ordered MnSe$_{0.5}$Te$_{0.5}$ (No. 123)
functional: MACE-MPA-0 (machine-learned potential)
remark: not the ground state; without LO-TO splitting
highest optical phonon frequency at Γ: 179 1/cm

FeSi-type OsSi (P213), +2% biaxial strain in the (111) plane, other dimensions held
functional: GW (G0W0 from PBE)
calculated band gap: 0.82 eV
expt.: unstrained OsSi (P213): band gap 0.34 eV (direct)

InGa$_2$N$_2$Sb (No. 156)
functional: PET-OMAD-S (machine-learned potential)
bulk modulus K: 83 GPa

TaVMo (P3m1)
functional: MACE-MPA-0 (machine-learned potential)
VRH shear modulus G: 61.56 GPa
E$_{Hill}$: 170.2 GPa
c$_{11}$: 300.9 GPa
c$_{12}$: 197.1 GPa
c$_{13}$: 213.4 GPa
c$_{33}$: 332.8 GPa